{"compound": "perovskite CaTiO3 with 1 Zn_Ti and 2 Ta_Ti substitutions in 8 formula units", "system": "most stable configuration found, fully relaxed, P1 symmetry, pseudocubic a ≤ b ≤ c, clamped single-domain values at 0 K", "method": "DFT-LDA", "remark": "the same calculation in r2SCAN+rVV10 missed its lab check; the cell is polar, so this may be a frozen ferroelectric's response; r2SCAN+rVV10 overestimates undoped CaTiO3's permittivity", "smallest principal static dielectric constant εs,min": 53.9, "intermediate principal static relative permittivity": 125, "max. principal static k-value": 177}
{"compound": "SrZrO3 in the perovskite structure with 1 Ta and 1 N substituting for Zr and O, respectively, per 8 f.u.", "system": "most stable configuration found, fully relaxed, P1 symmetry, pseudocubic a ≤ b ≤ c, clamped single-domain values at 0 K", "method": "DFT-LDA", "remark": "the same calculation in r2SCAN+rVV10 missed its lab check; the cell is polar, so this may be a frozen ferroelectric's response", "smallest principal static dielectric constant εs,min": 33.0, "intermediate principal static relative permittivity": 35.7, "max. principal static k-value": 40.0}
{"compound": "rutile TiO2 with 1 Zn for Ti and 1 interstitial Zn in 16 formula units", "system": "lowest arrangement found, stress-free, space group Cm, the ideal rutile cell's axes a ≤ b, single domain at 0 K and fixed strain", "method": "DFT (PBEsol)", "remark": "the same calculation in r2SCAN+rVV10 missed its lab check; the rutile cell can't hold a distortion that may lower it; undoped rutile TiO2 comes out much too soft", "smallest principal static dielectric constant εs,min": 81.1, "intermediate principal static relative permittivity": 167, "max. principal static k-value": 189}
{"compound": "rutile TiO2 with 1 Nd for Ti and 1 interstitial H in 16 formula units", "system": "lowest arrangement found, stress-free, space group P1, the ideal rutile cell's axes a ≤ b, single domain at 0 K and fixed strain", "method": "DFT-LDA", "remark": "the same calculation in r2SCAN+rVV10 missed its lab check; the rutile cell is partly reconstructed; the rutile cell can't hold a distortion that may lower it; the cell is polar, so this may be a frozen ferroelectric's response; undoped rutile TiO2 comes out much too soft", "smallest principal static dielectric constant εs,min": 100, "intermediate principal static relative permittivity": 139, "max. principal static k-value": 201}
{"compound": "rs-CaO (16-f.u. supercell, 8 Ca replaced with Be)", "system": "single SQS cell clamped at its stress-free shape and volume, P1 space group, pseudocubic setting with a ≤ b ≤ c, one domain, T = 0 K", "method": "r2SCAN+rVV10 with PBEsol's Born charges and ε∞", "remark": "this method missed its lab check; the rock-salt cell is probably only metastable; the rock-salt cell is partly reconstructed", "smallest principal static dielectric constant εs,min": 8.46, "intermediate principal static relative permittivity": 10.2, "max. principal static k-value": 11.6}
{"compound": "perovskite BaTiO3 with 1 Mg for Ti and 2 La for Ba in 8 formula units", "system": "lowest arrangement found, stress-free, space group Amm2, pseudocubic axes a ≤ b ≤ c, single domain at 0 K and fixed strain", "method": "DFT-LDA", "remark": "the same calculation in r2SCAN+rVV10 missed its lab check; a very soft mode makes the permittivity uncertain along one axis; functionals disagree on whether it's polar; the cell is polar, so this may be a frozen ferroelectric's response", "smallest principal static dielectric constant εs,min": 56.8, "intermediate principal static relative permittivity": 82.1, "max. principal static k-value": 790}
{"compound": "anatase TiO2 with 3 V for Ti and 1 Li for Ti in 16 formula units", "system": "lowest arrangement found, stress-free, space group P1, the ideal anatase cell's axes a ≤ b, single domain at 0 K and fixed strain", "method": "r2SCAN+rVV10 with PBEsol's Born charges and ε∞", "remark": "this method missed its lab check; the cell is polar, so this may be a frozen ferroelectric's response", "smallest principal static dielectric constant εs,min": 24.3, "intermediate principal static relative permittivity": 64.6, "max. principal static k-value": 73.9}
{"compound": "CaTiO3 in the perovskite structure with 1 La and 1 Sc substituting for Ca and Ti, respectively, per 8 f.u.", "system": "single SQS cell clamped at its stress-free shape and volume, P1 space group, pseudocubic setting with a ≤ b ≤ c, one domain, T = 0 K", "method": "DFT (PBEsol)", "remark": "the same calculation in r2SCAN+rVV10 missed its lab check; the perovskite cell's tilts and polarity may come from its cation order; a very soft mode makes the permittivity uncertain along one axis; functionals disagree on how polar it is; the cell is polar, so this may be a frozen ferroelectric's response; r2SCAN+rVV10 overestimates undoped CaTiO3's permittivity", "smallest principal static dielectric constant εs,min": 123, "intermediate principal static relative permittivity": 142, "max. principal static k-value": 289}
{"compound": "perovskite SrHfO3 with 1 Zn for Hf and 2 Ta for Hf in 8 formula units", "system": "lowest arrangement found, stress-free, space group P-1, pseudocubic axes a ≤ b ≤ c, single domain at 0 K and fixed strain", "method": "r2SCAN+rVV10 with PBEsol's Born charges and ε∞", "remark": "this method missed its lab check", "smallest principal static dielectric constant εs,min": 28.5, "intermediate principal static relative permittivity": 30.9, "max. principal static k-value": 37.4}
{"compound": "rutile TiO2 supercell (16 formula units) with 1 B and 1 Ta substituting for Ti atoms", "system": "lowest in energy of the configurations sampled, zero-stress P1 structure, undistorted rutile axes a ≤ b, monodomain at 0 K with strain held fixed", "method": "DFT-LDA", "remark": "the same calculation in r2SCAN+rVV10 missed its lab check; the rutile cell can't hold a distortion that may lower it; the cell is polar, so this may be a frozen ferroelectric's response; undoped rutile TiO2 comes out much too soft", "smallest principal static dielectric constant εs,min": 111, "intermediate principal static relative permittivity": 117, "max. principal static k-value": 158}
{"compound": "perovskite BaTiO3 with 1 Sc for Ti and 1 F for O in 8 formula units", "system": "lowest arrangement found, stress-free, space group Cm, pseudocubic axes a ≤ b ≤ c, single domain at 0 K and fixed strain", "method": "DFT (PBEsol)", "remark": "the same calculation in r2SCAN+rVV10 missed its lab check; the cell is polar, so this may be a frozen ferroelectric's response", "smallest principal static dielectric constant εs,min": 28.0, "intermediate principal static relative permittivity": 53.7, "max. principal static k-value": 65.7}
{"compound": "perovskite SrTiO3 with 1 In for Ti and 1 Nb for Ti in 8 formula units", "system": "lowest arrangement found, stress-free, space group P1, pseudocubic axes a ≤ b ≤ c, single domain at 0 K and fixed strain", "method": "DFT-LDA", "remark": "the same calculation in r2SCAN+rVV10 missed its lab check; a very soft mode makes the permittivity uncertain along one axis; functionals disagree over twofold along one direction; the cell is polar, so this may be a frozen ferroelectric's response; omits the quantum motion that keeps real SrTiO3 non-polar", "smallest principal static dielectric constant εs,min": 81.8, "intermediate principal static relative permittivity": 235, "max. principal static k-value": 1300}